Calculated properties

Calculations on MoB-type tungsten monoboride ((110) single crystal, in-plane transport perpendicular to [1-10], fully diffuse surface scattering (p = 0)) with r2SCAN + a Boltzmann size-effect model (remark: not checked against measurements; its bulk resistivity comes from a calculation that missed its lab check) yield a film resistivity ρ at t = 5 nm, T = 295 K of 32.7 μΩ·cm, a film resistivity ρ at t = 10 nm, T = 295 K of 25.8 μΩ·cm and a film resistivity ρ at t = 20 nm, T = 295 K of 22.1 μΩ·cm.

Calculations on an aluminum substitutional on gallium (Al_Ga) in wurtzite gallium nitride (charge state q = 0) with HSE06 (partly with r2SCAN force constants) + T-matrix (remark: not checked against measurements) yield a lowest resonance frequency in phonon scattering from the phase shifts, including broad resonances of 7.5 THz.